Computed values

- Ba2O4Si (010) surface [P2_1/m, #11], 11.4 Å film: r2SCAN electron affinity 1.22 eV
- ordered In0.75Ga0.25As (11-20) surface [P3m1, #156], 4.2 Å film: HISS+SOC electron affinity 3.40 eV
- BiIn2Te (001) surface [Cmcm, #63], 12.3 Å film: HSE06 electron affinity 3.98 eV
- BeCsF3 (100) surface [P2_12_12_1, #19], 7.2 Å film: sX-LDA electron affinity 0.76 eV
- ClO2SbSr (100) surface [Cmcm, #63], 11.3 Å film: HSE12 electron affinity 3.67 eV
- Cs5CuSb2 (11-20) surface [R-3m, #166], 12.7 Å film: HSE06 electron affinity 1.49 eV
- Al2AsBi (110) surface [I-42d, #122], 4.3 Å film: MS0 electron affinity 3.47 eV
- Cl6NaTl2Y (11-20) surface [R-3, #148], 3.8 Å film: r2SCAN electron affinity 3.23 eV
- CdHgTe4Zn2 (010) surface [Cm, #8], 11.1 Å film: r²SCAN+D3(BJ)-ATM electron affinity 3.73 eV
- SrTcO3 [C2/m], (100) surface, 12.2 Å film: r2SCAN electron affinity 2.95 eV
- HfTiSnS6 [R3], sheet, 2 layers: LDA (remark: doubtful: the cells may differ in a second way, such as a distortion that only some of them made, so their differences needn't come from the stated change) electron affinity 6.26 eV
- Cu2S3Sn (100) surface [Cmc2_1, #36], 17.0 Å film: PBEsol electron affinity 4.76 eV
- LiO2Cl, Br substituting for Cl in a sheet, 1 in 8: r2SCAN (remark: doubtful) electron affinity 2.12 eV
- zinc-blende BP [F-43m], (110) surface, 19.2 Å film: r2SCAN electron affinity 5.05 eV
- HfTe, (11-20) film, about 7 Å thick, with Se for the outermost Te: rev-vdW-DF2 electron affinity 3.71 eV
- BaScIrO6 [P312], (11-20) surface, 5.3 Å film: HSE06 (remark: doubtful: this k-mesh is coarse for a metal) electron affinity 5.02 eV